[dielectric-dependent PBE0] amorphous Sc0.9Hf0.1O0.94N0.4 on GaN (remark: a learned potential made the glass): theoretical insulator bandgap E_g = 4.090 eV
[dielectric-dependent PBE0] a-TaO1.52N0.65 in contact with Si3Ge (remark: a learned potential made the glass; this method failed its lab check): theoretical insulator bandgap E_g = 3.812 eV
[dielectric-dependent PBE0] a-Sc0.8Zr0.2O1.6 in contact with gallium nitride (remark: a learned potential made the glass): theoretical insulator bandgap E_g = 5.748 eV
[dielectric-dependent PBE0] amorphous Mg0.6Ba0.4O1 on Si (remark: a learned potential made the glass; this method failed its lab check): theoretical insulator bandgap E_g = 4.898 eV